Computed values

Within r²SCAN, Sn₆AuAg (R3̄, #148) is found to have an occupation n_4d per Ag atom of 9.7, a barycentre of the filled part of the Ag 4d band referenced to the Fermi energy of -5.33 eV, an occupation n_5d per Au atom of 9.6, a barycentre of the filled part of the Au 5d band referenced to the Fermi energy of -5.09 eV, an occupation n_5s per Sn atom of 1.6 and a barycentre of the filled part of the Sn 5s band referenced to the Fermi energy of -6.82 eV.
Within r²SCAN, LaSi₃ (P6₃/mmc, #194) is found to have an occupation n_5d per La atom of 2.3, a barycentre of the filled part of the La 5d band referenced to the Fermi energy of -3.45 eV, an occupation n_4f per La atom of 0.3, a barycentre of the filled part of the La 4f band referenced to the Fermi energy of -1.41 eV, an occupation n_3p per Si atom of 2.6 and a barycentre of the filled part of the Si 3p band referenced to the Fermi energy of -4.18 eV.
Within r2SCAN+U+rVV10, MnCu₂Rb₃Br₈ (P3̄m1, #164) is found to have an occupation n_4p per Rb atom of 6.0, a barycentre of the filled part of the Rb 4p band referenced to the Fermi energy of -10.43 eV, an occupation n_3d per Cu atom of 9.6, a barycentre of the filled part of the Cu 3d band referenced to the Fermi energy of -1.51 eV, an occupation n_3d per Mn atom of 5.2 and a barycentre of the filled part of the Mn 3d band referenced to the Fermi energy of -4.29 eV.
In₂PdIr (P4/mmm, #123) was studied in r²SCAN, where its occupation n_5p per In atom equals 2.1 and its barycentre of the filled part of the In 5p band referenced to the Fermi energy equals -4.45 eV.